r2SCAN+rVV10 with HSE06 band edges predicts that chalcopyrite CuInTe2(110)/cubic InAs(110) has a valence offset (film less substrate) of 0.18 eV. r2SCAN with HSE06 band edges predicts that Gd on AlSb(001) (remark: this method failed a lab check: a barrier's change between two contacts on one III–V crystal; this method failed a lab check: a barrier's change between two nitrides or other such compounds on Si or Ge; 4f levels left out) has an electron barrier of 0.46 eV and a hole barrier of 1.11 eV.